Task: estimate the DFT-HSE06 result for AlB2-type ScB2.
Answer: computed band gap Eg 0.00 eV
In the lab, it shows a band gap of 0 eV (a metal, no gap).

Q: What does DFT-PBEsol give for trigonal Ni-Co-Cu-In compound Ni2CoCuIn2 (P3m1) (-3% biaxial strain in the (0001) plane)?
A: The unit-cell edge length a is 4.096 Å, the lattice constant c is 5.334 Å, the density is 10.06 g/cm^3, the average nearest-neighbor distance ⟨dNN⟩ is 2.516 Å, the shortest Cu–neighbor distance in the first coordination shell is 2.509 Å and the longest Cu–neighbour distance in the first coordination sphere is 2.908 Å.

Q: What does DFT-r2SCAN give for orthorhombic Mo-Ir-Cu-Pt compound Mo2IrCu2Pt3 (Pmm2)?
A: The formation enthalpy is -0.13 eV atom⁻¹.

Task: estimate the DFT-HSE06 result for orthorhombic K3Na6SbAs2O12 (I222).
Answer: computed Eg^dir 4.867 eV

Task: estimate the PET-OMAD-S+D3(BJ) (machine-learned potential) result for monoclinic HfZrPtS3Se3 (Cm).
Answer: K0 50 GPa

Task: estimate the DFT-PBEsol result for orthorhombic Lu3CAs (Cmcm) (remark: without LO-TO splitting).
Answer: highest optical phonon frequency at Γ 479 cm⁻¹

Q: What does rVV10 give for cubic U-Pb compound UPb (Pm-3m)?
A: The total magnetic moment per atom is 1.72 Bohr magnetons per atom.

Q: What does DFT-r2SCAN give for H-phase Ti2AlC (-3% uniaxial strain along [1-100])?
A: The DOS within ~0.2 eV of EF is 0.339 states/eV per atom, the E(ε) − E(0) is 12.48 meV per atom and the uniaxial stress (+ tensile, − compressive) is -9.690 GPa.

Q: What does RPA@r2SCAN give for rhombohedral InRhF6 (indium rhodium fluoride) (R-3)?
A: The formation enthalpy is -2.13 eV atom⁻¹.

Q: What does DFT-PBEsol give for monoclinic RbKMg2BiSb (C2)?
A: The unit-cell edge length a is 9.712 Å, the cell length b is 16.86 Å, the lattice constant c is 6.880 Å, the density is 4.193 g/cm^3 and the average nearest-neighbor distance ⟨dNN⟩ is 3.175 Å.

Task: estimate the HSE06+BSE result for wurtzite-derived Zn2PN3 (+1% biaxial strain in the (001) plane).
Answer: real part of the complex refractive index at 589 nm with excitonic effects 2.272

Task: estimate the DFT-PBEsol result for hR24-WB3 (R-3m).
Answer: formation enthalpy -0.33 eV atom⁻¹